r2SCAN meta-GGA gives NbCo5 in Cmmm a heat of formation of 0.0 eV/atom.
r2SCAN meta-GGA gives Zr8Cu2FeNi in P422 a heat of formation of -0.1 eV/atom.
r2SCAN meta-GGA gives Ta4Nb3VW4Mo4 in Amm2 a heat of formation of -0.1 eV/atom.
HSE06 hybrid DFT predicts that Mg₂CdZn₂Se₅ in Imm2 has a heat of formation of -1.1 eV/atom.
DFT-LDA gives a 2D slab of HfSTe in P2/m (1-layer) (remark: doubtful: it includes the strain energy of another functional's geometry) a heat of formation of -1.2 eV/atom.
PET-OMat-S (machine-learned potential) predicts that Cu₂InSe₂S in Cc has a heat of formation of -0.4 eV/atom.
SevenNet-0 (machine-learned potential) predicts that Pt₂NiSi₄ in R3̄m has a heat of formation of -0.5 eV/atom.
r2SCAN meta-GGA predicts that Ta2InSe2S2 in Imm2 has a heat of formation of -1.0 eV/atom.
HSE06 hybrid DFT predicts that SrPd₂As₂P₂ in Immm has a heat of formation of -0.6 eV/atom.
PET-MAD-S 1.6 (machine-learned potential) gives LiCdHgGaTe₄ in I4̄ a heat of formation of -0.6 eV/atom.
r2SCAN meta-GGA predicts that Tl₂ZrCl₄Br₂ in C2/m has a heat of formation of -1.7 eV/atom.
PBEsol+D3 gives MgHg₄STe₄ in I4̄m2 (remark: doubtful: it includes the strain energy of another functional's geometry) a heat of formation of -0.2 eV/atom.